Task: estimate the r2SCAN result for Sr3Nb2O8 (R-3m).
Answer: formation energy from the elements -3.15 eV atom⁻¹

Task: estimate the revPBE result for Cu2Cl3 (copper chloride) (R-3c).
Answer: theoretical VBM–CBM gap 0.00 eV

Task: estimate the PBE result for Hf3GeO8 (Pmm2).
Answer: formation energy from the elements -2.95 eV atom⁻¹

Task: estimate the MACE-MPA-0 (machine-learned potential) result for the Mo-Pt compound MoPt5 (Cm) (+1% isotropic strain within the (001) plane).
Answer: average volume per atom 15.8 Å³ per atom

Task: estimate the PET-MAD-S 1.6 (machine-learned potential) result for ZnPbSSe (R3m).
Answer: average volume per atom 25.7 Å³ per atom

Task: estimate the SevenNet-l3i5 (machine-learned potential) result for MnSi2 (I4/mmm) (remark: doubtful: it relaxed to a cell whose proportions differ from the given one's by over 8%).
Answer: formation energy from the elements -0.39 eV atom⁻¹

Q: What does PBEsol give for ordered Hg0.2Zn0.8S (R3m)?
A: The formation energy from the elements is -0.66 eV atom⁻¹.

Q: What does SevenNet-l3i5 (machine-learned potential) give for ZrMoS8 (zirconium molybdenum sulfide) (P422)?
A: The formation energy from the elements is -0.51 eV atom⁻¹.